{"formula": "Ba5Zr4O12", "sg": "I4/mmm", "xc": "DFT-r2SCAN", "formation energy from the elements [eV/atom]": -3.37}
{"formula": "Li9Co8Al19", "sg": "#162", "xc": "DFT-r2SCAN", "formation energy from the elements [eV/atom]": -0.30}
{"formula": "K2Ti4O9", "sg": "#165", "xc": "DFT-r2SCAN", "formation energy from the elements [eV/atom]": -3.06}
{"formula": "Na2Pt8P", "sg": "#38", "xc": "DFT-r2SCAN", "formation energy from the elements [eV/atom]": -0.33}
{"formula": "RbPt3In5Ga", "sg": "#59", "xc": "DFT-r2SCAN", "formation energy from the elements [eV/atom]": -0.50}
{"formula": "ZnAl4As2Se4", "sg": "#21", "xc": "r2SCAN+rVV10", "formation energy from the elements [eV/atom]": -0.83}
{"formula": "MnFeO2", "sg": "C2/m", "xc": "r2SCAN+U", "formation energy from the elements [eV/atom]": -1.69}
{"formula": "LaMg2TaN4", "sg": "#121", "xc": "DFT-r2SCAN", "formation energy from the elements [eV/atom]": -1.33}
{"formula": "Ac3Cu3P4", "sg": "#166", "xc": "DFT-r2SCAN", "formation energy from the elements [eV/atom]": -1.02}
{"formula": "Cs2MgGeTe2Se2", "sg": "#113", "xc": "HSEsol", "formation energy from the elements [eV/atom]": -0.94}
{"formula": "Li2Sc2Hf2N5", "sg": "#164", "xc": "DFT-r2SCAN", "formation energy from the elements [eV/atom]": -1.77}
{"formula": "Cs6CdCl8", "sg": "#225", "xc": "r2SCAN+rVV10", "formation energy from the elements [eV/atom]": -2.12}